First-principles data

Crystal; Space group; Case; Functional; Remark; Result
NaLi2Sb; R3m; -; HSE06; -; electron effective mass 0.18 m_0
LuRuIrGa2; I-4m2; -; r2SCAN; -; "DOS within ~0.2 eV of EF 0.283 states/eV per atom; polarization-averaged intraband plasma energy 2.411 eV; in-plane Drude plasma frequency 2.607 eV; ωp ∥ c 1.958 eV; product of resistivity and electron mean free path, averaged over directions 36.86 10⁻¹⁶ Ω m²; ab-plane ρ × λ 31.53 10⁻¹⁶ Ω m²"
MgCd4Se5; R3m; -2.4% biaxial strain in the (0001) plane; PBEsol; -; mean atomic volume 27 Å³/atom
Mn2NiPt9; No. 164; (0001)-plane biaxial strain: +1.6%; HSE06; -; total magnetic moment per atom 1.1 Bohr magnetons per atom
Ga2Se2Te; No. 109; (110)-plane biaxial strain: -1.5%; PET-MAD-S 1.6 (machine-learned potential); without LO-TO splitting; highest-frequency Γ mode without LO–TO splitting 287 cm⁻¹
famatinite InGa3As4; -; at 6 GPa; CHGNet 0.3.0 (machine-learned potential); -; softest optical mode frequency at q = 0 (negative if unstable) 32.23 cm⁻¹
WNi3; No. 194; -; HSE06; without LO-TO splitting; highest-frequency Γ mode without LO–TO splitting 277 cm⁻¹
ZrMoN; No. 129; uniaxial [110] strain of +0.5%; SCAN; -; DOS within ~0.2 eV of EF 0.393 states/eV per atom
HfSe2Br2; C2/m; -; HSE06+D3; -; "ρ 5.911 g cm⁻³; average nearest-neighbor distance 2.540 Å; lattice parameter a 6.723 Å; b lattice parameter 12.33 Å; unit-cell parameter c 7.212 Å; lattice parameter β (conventional cell) 111.2 deg"
LaGe2TaO8; No. 119; -; mTASK; -; electron effective mass 2.75 m_0
Nb2MoO8; No. 35; -; r2SCAN; -; mean atomic volume 14 Å³/atom
Ruddlesden-Popper Ba2SnO4; I4/mmm; -; PBE0; -; calculated band gap Eg 5.2 eV
V2Fe; No. 164; at 5 GPa; PBEsol; -; calculated band gap Eg 0.0 eV
Mg2CoO3; No. 164; -; r2SCAN; -; total magnetic moment per atom 0.5 Bohr magnetons per atom
AgFeS2; No. 82; -; MACE-MPA-0 (machine-learned potential); -; softest optical mode frequency at q = 0 (negative if unstable) 40.86 cm⁻¹
LaLu2In; No. 123; -; HSE12s; without LO-TO splitting; highest-frequency Γ mode without LO–TO splitting 121 cm⁻¹